Compound & Symmetry & System & Method & Remark & Result \\
\hline
PtPdSi & Amm2 & (010) surface, 3.7 Å film & DFT (PBEsol) & - & average DOS within approximately ±0.2 eV of the Fermi level 0.485 states/eV per atom \\
cubic Ti₃Ir & Fm3̄m & - & rMS-RPBEl & - & average DOS within approximately ±0.2 eV of the Fermi level 1.519 states/eV per atom; mean Fermi speed 3.091 10⁵ m/s \\
trigonal CaAu₂AgAl₂(112̄0) surface & P3̄m1 & 8.9 Å thin film & HSE06 hybrid DFT & - & average DOS within approximately ±0.2 eV of the Fermi level 0.345 states/eV per atom \\
cubic Mn₄CuS₈(001) surface & F4̄3m & 13.8 Å thin film & r2SCAN meta-GGA & not the ground state & average DOS within approximately ±0.2 eV of the Fermi level 0.265 states/eV per atom; spin polarisation of the electronic states near the Fermi level 88.11 %; largest on-site spin moment 3.551 μB \\